Task: estimate the WC result for trigonal InSnSb (P3m1).
Answer: density of states N(E) averaged over approximately EF ± 0.2 eV 0.404 states/eV per atom and mean Fermi velocity ⟨vF⟩ 8.425 10⁵ m/s

Q: What does LDA give for monoclinic GaAl3N3P (Cm) (+1.5% biaxial strain in the (010) plane)?
A: The density of states N(E) averaged over approximately EF ± 0.2 eV is 0.063 states/eV per atom, the ΔE vs. the undeformed cell is 4.985 meV atom⁻¹ and the average in-plane normal stress (+ tensile, − compressive) is 3.932 GPa.

Q: What does BEEF-vdW give for cubic Zr3SiC (Pm-3m)?
A: The density of states N(E) averaged over approximately EF ± 0.2 eV is 0.807 states/eV per atom.

Task: estimate the HSEsol result for half-Heusler ErPtBi (-2% biaxial strain in the (001) plane).
Answer: density of states N(E) averaged over approximately EF ± 0.2 eV 0.025 states/eV per atom, spin polarization ratio near the Fermi energy -9.24 % and largest on-site spin moment 3.019 μB

Task: estimate the LDA result for MnRh2Al3 (P4/mmm) (-1.5% biaxial strain in the (001) plane).
Answer: density of states N(E) averaged over approximately EF ± 0.2 eV 0.502 states/eV per atom, spin polarization ratio near the Fermi energy -64.69 %, largest on-site spin moment 1.473 μB, ΔE vs. the undeformed cell 6.579 meV atom⁻¹ and average in-plane normal stress (+ tensile, − compressive) -5.425 GPa

Q: What does r2SCAN+rVV10 give for orthorhombic BaPdPt2O6 (Cmmm) (on the lattice of SrPdPt2O6)?
A: The density of states N(E) averaged over approximately EF ± 0.2 eV is 0.148 states/eV per atom.

Task: estimate the HSE result for cubic TiW3 (Fm-3m).
Answer: density of states N(E) averaged over approximately EF ± 0.2 eV 0.641 states/eV per atom and mean Fermi velocity ⟨vF⟩ 7.182 10⁵ m/s

Q: What does vdW-DF2 give for Ba2Mg (I4/mmm) (on the lattice of Ba2Al)?
A: The density of states N(E) averaged over approximately EF ± 0.2 eV is 1.266 states/eV per atom and the mean Fermi velocity ⟨vF⟩ is 3.244 10⁵ m/s.

Task: estimate the LDA result for Nb5Pd (Cmmm) (+2% biaxial strain in the (010) plane, other dimensions held).
Answer: density of states N(E) averaged over approximately EF ± 0.2 eV 0.931 states/eV per atom

Q: What does GGA-PBEsol give for monoclinic Zr2NiPb (P21/m)?
A: The density of states N(E) averaged over approximately EF ± 0.2 eV is 1.064 states/eV per atom, the Hill shear modulus is 38.38 GPa, the polycrystalline Young's modulus (Hill) is 103.7 GPa, the polycrystalline Poisson's ratio ν (Hill average) is 0.350, the aggregate compressional wave velocity VP is 4.248 km/s and the isotropic aggregate VS is 2.038 km/s.

Task: estimate the r²SCAN result for cubic TiCo3B (Pm-3m) (remark: doubtful: the average over energy may be far from the value at the Fermi level itself, and can even change the other way).
Answer: density of states N(E) averaged over approximately EF ± 0.2 eV 0.316 states/eV per atom

Task: estimate the HSE result for tetragonal Sr2Au (I4/mcm).
Answer: density of states N(E) averaged over approximately EF ± 0.2 eV 0.686 states/eV per atom

Task: estimate the PBEsol+SOC result for cubic Ru2GaGe (Fm-3m).
Answer: density of states N(E) averaged over approximately EF ± 0.2 eV 0.575 states/eV per atom

Task: estimate the BEEF-vdW result for hexagonal ZrO (P-62m) (+5.4% shear strain between [0001] and [1-100]).
Answer: density of states N(E) averaged over approximately EF ± 0.2 eV 0.047 states/eV per atom, ΔE vs. the undeformed cell 14.79 meV atom⁻¹ and shear stress τ 6.634 GPa

Q: What does TM give for orthorhombic LaYGaSn (Amm2)?
A: The density of states N(E) averaged over approximately EF ± 0.2 eV is 0.811 states/eV per atom and the mean Fermi velocity ⟨vF⟩ is 2.733 10⁵ m/s.

Task: estimate the vdW-DF-C09 result for orthorhombic ordered BaMg0.5Cd1.5Ge2 (C222) (-0.5% biaxial strain in the (001) plane) (remark: doubtful).
Answer: density of states N(E) averaged over approximately EF ± 0.2 eV 0.314 states/eV per atom

Q: What does HSE12s give for tetragonal ordered Hf1.5Zr0.5CN (P4mm)?
A: The density of states N(E) averaged over approximately EF ± 0.2 eV is 0.162 states/eV per atom.

Q: What does MS0 give for tetragonal Hf2Ru (P4/mmm)?
A: The density of states N(E) averaged over approximately EF ± 0.2 eV is 0.646 states/eV per atom.

Task: estimate the HSE result for CrAu3 (Pm-3m) (on the lattice of CrIr3).
Answer: density of states N(E) averaged over approximately EF ± 0.2 eV 0.224 states/eV per atom, spin polarization ratio near the Fermi energy -27.68 % and largest on-site spin moment 3.922 μB

Q: What does OFR2 give for tetragonal YNi2Si2 (I4/mmm) (+1% biaxial strain in the (110) plane)?
A: The density of states N(E) averaged over approximately EF ± 0.2 eV is 0.630 states/eV per atom, the ΔE vs. the undeformed cell is 2.115 meV atom⁻¹ and the average in-plane normal stress (+ tensile, − compressive) is 2.314 GPa.

Q: What does mBEEF give for hexagonal CdCu (P-6m2) (on the lattice of AuCu)?
A: The density of states N(E) averaged over approximately EF ± 0.2 eV is 0.283 states/eV per atom and the mean Fermi velocity ⟨vF⟩ is 12.14 10⁵ m/s.

Task: estimate the LDA result for orthorhombic ordered Hf0.2Zr0.8 (Immm) (remark: doubtful: the cells may differ in a second way, such as a distortion that only some of them made, so their differences needn't come from the stated change).
Answer: density of states N(E) averaged over approximately EF ± 0.2 eV 0.936 states/eV per atom

Q: What does HSE06+D3(BJ) give for Hf2TiSe4Te2 (P3m1)?
A: The density of states N(E) averaged over approximately EF ± 0.2 eV is 0.140 states/eV per atom.

Q: What does MS-PBEl give for rhombohedral ordered GaP0.25As0.25Sb0.5 (R3m) (at 1.5 GPa)?
A: The density of states N(E) averaged over approximately EF ± 0.2 eV is 0.023 states/eV per atom.

Q: What does GGA-PBEsol give for tetragonal RuCuGa2 (P4/mmm)?
A: The density of states N(E) averaged over approximately EF ± 0.2 eV is 0.482 states/eV per atom, the mean Fermi velocity ⟨vF⟩ is 5.451 10⁵ m/s, the second-order elastic constant C11 is 270.6 GPa, the second-order elastic constant C12 is 99.65 GPa, the second-order elastic constant C13 is 152.9 GPa and the second-order elastic constant C33 is 237.2 GPa.

Q: What does LDA give for hexagonal ScAuGe (P63mc)?
A: The density of states N(E) averaged over approximately EF ± 0.2 eV is 0.307 states/eV per atom.

Q: What does HSE give for HfMoNi6 (P-6m2)?
A: The density of states N(E) averaged over approximately EF ± 0.2 eV is 0.291 states/eV per atom, the Hill shear modulus is 97.58 GPa, the polycrystalline Young's modulus (Hill) is 255.3 GPa, the second-order elastic constant C11 is 385.1 GPa, the second-order elastic constant C12 is 155.3 GPa and the second-order elastic constant C13 is 131.8 GPa.

Task: estimate the GGA-PBEsol result for tetragonal IrAlCu2 (P4mm).
Answer: density of states N(E) averaged over approximately EF ± 0.2 eV 0.298 states/eV per atom, mean Fermi velocity ⟨vF⟩ 6.165 10⁵ m/s, Hill shear modulus 74.14 GPa, polycrystalline Young's modulus (Hill) 197.3 GPa, second-order elastic constant C11 230.8 GPa and second-order elastic constant C12 178.8 GPa

Q: What does r²SCAN give for orthorhombic NbWMo4 (Cmmm)?
A: The density of states N(E) averaged over approximately EF ± 0.2 eV is 0.471 states/eV per atom, the Drude plasma energy ħω_p averaged over directions is 7.208 eV and the ρ × λ (directional average) is 8.376 10⁻¹⁶ Ω m².

Q: What does r2SCAN+SOC give for orthorhombic Zn3Al (Cmmm) (remark: doubtful)?
A: The density of states N(E) averaged over approximately EF ± 0.2 eV is 0.255 states/eV per atom.

Task: estimate the r²SCAN result for rhombohedral ordered CoGeS0.5Te1.5 (R3m) (on the lattice of Sn2Ge2STe3).
Answer: density of states N(E) averaged over approximately EF ± 0.2 eV 0.405 states/eV per atom, spin polarization ratio near the Fermi energy -48.73 % and largest on-site spin moment 1.622 μB

Task: estimate the GGA-PBEsol result for trigonal LiZrSe2 (P-3m1) (-1.5% uniaxial strain along [0001]).
Answer: density of states N(E) averaged over approximately EF ± 0.2 eV 0.392 states/eV per atom, mean Fermi velocity ⟨vF⟩ 5.351 10⁵ m/s, ΔE vs. the undeformed cell 1.171 meV atom⁻¹ and applied uniaxial stress (σ > 0 for tension) -1.269 GPa